{"formula": "V_O with added H near the a-Hf₀.₅Zr₀.₅O₂/a-SiO₂ interface", "case": "1.2 angstroms inside the Hf₀.₅Zr₀.₅O₂ (amorphous) from interface 1", "xc": "TASK", "remark": "one site in one model; the passivant doesn't stay bonded at the defect; includes a wider rearrangement of the stack; the same calculation in HSE06 missed its lab check", "Fermi level above the amorphous Hf₀.₅Zr₀.₅O₂ VBM at which charge states +3 and +1 have equal formation energy [eV]": 2.68}